First-principles data

According to GGA-PBEsol, monoclinic SiGe₃C₄ (Cm) has a theoretical electronic band gap of 1.91 eV.

According to r2SCAN meta-GGA, tetragonal SnC₅Si₂ (I-4) has a theoretical electronic band gap of 1.22 eV.

At the HSEsol+SOC level, the (10-10) surface of ScZrIn (P63/mmc) (13.0 Å film) shows a theoretical electronic band gap of 0.00 eV.

According to r2SCAN meta-GGA, orthorhombic tungsten vanadium sulfide WVS₄ (Pmma) has a theoretical electronic band gap of 0.00 eV.

According to HSE03, the (10-10) facet of trigonal Sr-Ni compound Sr₂Ni₃ (P-3m1) (7.0 Å slab) has a theoretical electronic band gap of 0.00 eV.

According to HSE06+D3(BJ), a two-dimensional structure of triclinic tungsten rhenium sulfide WReS₄ (P-1) (1 monolayer) has a theoretical electronic band gap of 0.52 eV.

At the PBEsol+SOC level, Co2NiAl (I-4m2) shows a theoretical electronic band gap of 0.00 eV.

At the HSE06 hybrid DFT level, triclinic Tl₄C₂Se₅S (P1) shows a theoretical electronic band gap of 2.07 eV.

At the HISS+SOC level, a two-dimensional structure of monoclinic tin platinum selenide Sn₂PtSe₆ (C2/m) (2 monolayers) shows a theoretical electronic band gap of 1.76 eV.

According to HSE12s, trigonal scandium zirconium nitride Sc₂ZrN₃ (P-3m1) has a theoretical electronic band gap of 0.00 eV.

At the r²SCAN+D3(BJ) level, a two-dimensional structure of orthorhombic niobium telluride NbTe₃ (Cmcm) (2 monolayers) shows a theoretical electronic band gap of 0.00 eV.

According to DD-r²SCANH, monoclinic W₄S₆TeSe (Pm) has a theoretical electronic band gap of 1.29 eV.